Relaxed structures from a DFT study of these cases:
- solid Ga(C8H7F3NO2)3 (C8H7F3NO2 has SMILES Cc1nc(C=C([O-])C(F)(F)F)oc1C); molecular crystal, hypothetical packing copied from the Al analogue
- gaseous Ga(C8H7F3NO2)3 (C8H7F3NO2 has SMILES Cc1nc(C=C([O-])C(F)(F)F)oc1C); hypothetical packing copied from the Al analogue

They can include metastable forms, forms that only their symmetry keeps from distorting, and reference structures, such as a clean host or a free molecule. Many lattices were held, and may come from another functional.

The crystal (Ga(C8H7F3NO2)3), relaxed in rev-vdW-DF2 with the lattice free:
{"group": "Pbca", "cell": {"a": 16.627, "b": 17.817, "c": 18.365}, "sites": [["C", "8c", 0.0259, 0.7204, 0.4833], ["C", "8c", 0.0296, 0.1251, 0.3814], ["C", "8c", 0.052, 0.0719, 0.1568], ["C", "8c", 0.0725, 0.1903, 0.3508], ["C", "8c", 0.0809, 0.186, 0.6995], ["C", "8c", 0.0815, 0.7452, 0.4252], ["C", "8c", 0.0835, 0.6112, 0.6727], ["C", "8c", 0.0952, 0.2261, 0.7648], ["C", "8c", 0.105, 0.0275, 0.2048], ["C", "8c", 0.1075, 0.0793, 0.6145], ["C", "8c", 0.1198, 0.1194, 0.6866], ["C", "8c", 0.12, 0.5472, 0.7131], ["C", "8c", 0.1241, 0.6912, 0.9105], ["C", "8c", 0.1271, 0.6196, 0.9519], ["C", "8c", 0.1365, 0.2331, 0.3713], ["C", "8c", 0.1474, 0.7282, 0.3224], ["C", "8c", 0.1697, 0.509, 0.4604], ["C", "8c", 0.1697, 0.6909, 0.2573], ["C", "8c", 0.1832, 0.2314, 0.4405], ["C", "8c", 0.1943, 0.0137, 0.2924], ["C", "8c", 0.2083, 0.7299, 0.2032], ["C", "8c", 0.2154, 0.0157, 0.8927], ["C", "8c", 0.2248, 0.6916, 0.1308], ["C", "8c", 0.2436, 0.036, 0.3517], ["F", "8c", 0.0549, 0.1158, 0.569], ["F", "8c", 0.078, 0.0083, 0.6238], ["F", "8c", 0.0889, 0.0063, 0.9546], ["F", "8c", 0.1765, 0.5839, 0.4748], ["F", "8c", 0.1781, 0.0724, 0.5773], ["F", "8c", 0.1843, 0.7275, 0.0756], ["F", "8c", 0.1954, 0.1945, 0.1129], ["F", "8c", 0.1959, 0.0286, 0.0207], ["F", "8c", 0.2024, 0.6182, 0.1291], ["Ga", "8c", 0.2452, 0.141, 0.7937], ["H", "8c", 0.0083, 0.0349, 0.1302], ["H", "8c", 0.019, 0.1148, 0.1879], ["H", "8c", 0.0245, 0.738, 0.0273], ["H", "8c", 0.0279, 0.5927, 0.6455], ["H", "8c", 0.0354, 0.636, 0.1133], ["H", "8c", 0.0359, 0.2129, 0.0374], ["H", "8c", 0.0361, 0.0757, 0.3458], ["H", "8c", 0.0384, 0.209, 0.6604], ["H", "8c", 0.0457, 0.6663, 0.5065], ["H", "8c", 0.054, 0.1107, 0.4352], ["H", "8c", 0.0682, 0.6575, 0.7099], ["H", "8c", 0.0824, 0.62, 0.9957], ["H", "8c", 0.0867, 0.1007, 0.114], ["H", "8c", 0.1139, 0.5715, 0.916], ["H", "8c", 0.1252, 0.6334, 0.6314], ["H", "8c", 0.1518, 0.6326, 0.2501], ["H", "8c", 0.1534, 0.1951, 0.4807], ["H", "8c", 0.1867, 0.6104, 0.9762], ["H", "8c", 0.1881, 0.2116, 0.9633], ["H", "8c", 0.2448, 0.21, 0.4332], ["H", "8c", 0.2456, 0.0954, 0.3652], ["N", "8c", 0.151, 0.2148, 0.8155], ["N", "8c", 0.1667, 0.7033, 0.8455], ["N", "8c", 0.1772, 0.555, 0.7686], ["O", "8c", 0.0459, 0.2161, 0.2834], ["O", "8c", 0.0964, 0.6939, 0.3695], ["O", "8c", 0.1526, 0.0664, 0.2546], ["O", "8c", 0.1698, 0.0845, 0.7291], ["O", "8c", 0.2114, 0.088, 0.8827], ["O", "8c", 0.2311, 0.7005, 0.7041]]}

A free molecule (24 C, 9 F, 1 Ga, 21 H, 3 N and 6 O atoms), relaxed in rev-vdW-DF2:
64
pbc="F F F"
H 2.216 3.838 1.628
H -4.495 0.98 0.731
H 3.568 -1.969 -0.375
H 3.228 2.636 -4.137
H 4.496 3.009 -2.944
H 3.274 4.236 -3.349
H -3.606 -1.873 4.928
H -2.501 -3.203 4.501
H -4.127 -3.122 3.773
H -0.911 -3.936 -3.818
H 0.397 -4.927 -3.12
H 0.771 -3.699 -4.35
H -0.009 0.722 -3.078
H 1.488 -0.246 -3.073
H 1.365 1.187 -4.114
H 0.206 -2.805 1.8
H -0.438 -3.183 3.418
H 0.529 -1.703 3.15
H -2.155 -0.807 -2.503
H -2.517 -1.779 -1.068
H -2.382 -2.571 -2.659
F -1.019 3.88 3.399
F 1.133 4.194 3.714
F 0.198 2.299 4.314
F -2.882 3.366 -1.621
F -3.562 1.621 -2.764
F -4.808 2.424 -1.14
F 4.799 -1.185 1.509
F 3.423 -0.859 3.191
F 4.028 0.83 1.924
O 2.654 3.235 -0.875
O -3.564 -0.833 2.361
O 1.578 -2.779 -1.868
O -0.445 1.793 1.638
O -1.564 1.01 -0.907
O 1.405 -0.163 1.444
C 1.538 3.082 1.241
C -3.46 0.714 0.532
C 2.617 -1.508 -0.12
C 1.751 2.605 -0.075
C -2.832 -0.22 1.394
C 1.487 -1.809 -0.918
C 2.554 2.634 -2.125
C -2.703 -1.724 2.995
C 0.304 -2.905 -2.417
C 1.611 1.657 -2.049
C -1.482 -1.625 2.402
C -0.515 -2.011 -1.799
C 0.457 2.664 1.974
C -2.794 1.239 -0.544
C 2.481 -0.732 1.007
N 1.127 1.632 -0.734
N -1.579 -0.664 1.387
N 0.255 -1.308 -0.858
C 3.433 3.157 -3.193
C -3.265 -2.522 4.105
C 0.133 -3.92 -3.48
C 1.088 0.779 -3.132
C -0.23 -2.367 2.712
C -1.967 -1.778 -2.022
C 0.2 3.266 3.35
C -3.52 2.168 -1.506
C 3.691 -0.493 1.905
Ga -0.151 0.367 0.306
